Computed values

Cs2As3 in R-3c; DFT-HSE06; calculated band gap: 1.16 eV
AgTiO3 in Pbcm; DFT-r2SCAN; calculated least direct gap: 0.38 eV
InSnI3 in Cmcm; DFT-r2SCAN; volume: 40.5 Å³ per atom
CoF3 in Cmmm; r2SCAN linear response; magnon bandwidth by linear response: 115 meV; Curie-Weiss temperature by linear response: -632 K; magnon speed by linear response: 39.9 km/s
Co2F7 in Cm; r2SCAN+U; density: 3.54 g/cm³; energy above competing phases: 73 meV/atom
RbAuO in I4/mmm; DFT-HSE06; energy of formation: -0.80 eV per atom
SmBi3 in Pm-3m, compare: mixture; RPBE (remark: 4f levels left out); volume in RPBE: 31.79 Å³ per atom; formation energy in RPBE: -0.383 eV per atom
Cs2FeO3 in Cmcm; r2SCAN+U (remark: the magnetic order is undecided); net moment: 0.67 μB per atom